* antipolar orthorhombic hafnium(IV) oxide, (001) surface plane, d_slab = 15.1 Å: HSE06@PBE computed minimum direct band gap 5.185 eV [experiment: bulk HfO2 (phase not stated): smallest direct gap 5.9 eV]